With r²SCAN, we obtain for monoclinic ordered Ga0.3Al0.7 (C2/m) an electronic DOS at the Fermi energy of 0.36 per eV per atom.
Calculations on Sr5CaZn4 (P4/mmm) with r²SCAN yield an electronic DOS at the Fermi energy of 0.77 per eV per atom.
Calculations on Y2Ir4InSn3 (P-4m2) with r²SCAN yield an electronic DOS at the Fermi energy of 0.62 per eV per atom.
With r²SCAN, we obtain for orthorhombic Ca8Al2Si (Immm) an electronic DOS at the Fermi energy of 0.34 per eV per atom.
Calculations on SrRuN3 (P2/m) with r²SCAN yield an electronic DOS at the Fermi energy of 0.34 per eV per atom.
Calculations on monoclinic Na3Cr2USe6 (C2/m) with r²SCAN yield an electronic DOS at the Fermi energy of 0.087 per eV per atom.
Calculations on cubic ScPtCuSn (F-43m) with r²SCAN yield an electronic DOS at the Fermi energy of 0.32 per eV per atom.
Calculations on orthorhombic Co2AuZn3 (Cmmm) with r²SCAN yield an electronic DOS at the Fermi energy of 0.23 per eV per atom.
With r²SCAN, we obtain for ZrCr2 (Cmcm) an electronic DOS at the Fermi energy of 0.72 per eV per atom.
Calculations on Ca2La2RhPt2 (C2/m) with r²SCAN yield an electronic DOS at the Fermi energy of 0.60 per eV per atom.
Calculations on orthorhombic Zr3Sn (Cmcm) with r²SCAN yield an electronic DOS at the Fermi energy of 0.69 per eV per atom.
With r2SCAN+rVV10, we obtain for monoclinic CsCuCrTeSe2 (P2_1/m) an electronic DOS at the Fermi energy of 0.27 per eV per atom.
Calculations on orthorhombic FePd5Zn2 (Pbam) with r²SCAN yield an electronic DOS at the Fermi energy of 0.37 per eV per atom.
Calculations on rhombohedral Mg2Co3Si (R-3m) with r²SCAN yield an electronic DOS at the Fermi energy of 0.56 per eV per atom.
With r²SCAN, we obtain for hexagonal CaRh6Sn3Si (P-6m2) an electronic DOS at the Fermi energy of 0.52 per eV per atom.
With r²SCAN, we obtain for La2ScRh4Sn3 (P-4m2) an electronic DOS at the Fermi energy of 0.67 per eV per atom.